Calculated properties

PBEsol predicts that a (101) film of MnFe2Al3 (about 8 Å thick ({310} on the underlying cubic axes), with Cd for the outermost Al) has a calculated band gap of 0.00 eV.

PBEsol predicts that a (110)-oriented surface of NbSbTi$_{2}$ in No. 123 (4.9 Å thick) has a calculated band gap of 0.00 eV.

r2SCANh gives LuInSe2 in Cm a calculated band gap of 1.24 eV.

HSE06 predicts that the (10-10) surface of TaWCo4 in P63mc (12.1 Å film) has a calculated band gap of 0.00 eV.

PBEsol gives a (100)-oriented surface of Al$_{3}$CuRu$_{2}$ in No. 129 (8.5 Å thick) a calculated band gap of 0.00 eV.

HISS gives a (110)-oriented surface of Mo$_{2}$Ta in No. 123 (4.5 Å thick) a calculated band gap of 0.00 eV.

vdW-DF2 predicts that a (11$\bar{2}$0)-oriented surface of AsCuGeSe in No. 160 (5.9 Å thick) has a calculated band gap of 0.00 eV.

HSE06 predicts that a (100)-oriented surface of As$_{2}$Pd$_{8}$Sn in No. 2 (4.5 Å thick) has a calculated band gap of 0.00 eV.